DFT results

Within AM05, Sc₂BN₃ (space group P4/mmm) is found to have a mean density of states in a window of roughly ±0.4 eV centred on E_F of 0.185 states/eV per atom.